{"formula": "unsupported 8-cation-layer (011) slab cleaved from ferroelectric o-HfO2 (Pca21)", "case": "polarization along c, 2 OH⁻ adsorbed on the positive surface and 2 H⁺ on the negative surface per 37 Å² cell", "xc": "r²SCAN+rVV10", "remark": "not checked against measurements; it may have no barrier to the lower form; only metastable", "polar displacement ratio u_mid/u_bulk (mid-film component along u_bulk) [%]": 193, "magnitude of the in-plane cation–anion polar displacement at the film center [Å]": 0.384, "mid-film polar displacement δ_z (cations relative to anions, z toward the positive face) [Å]": 0.401}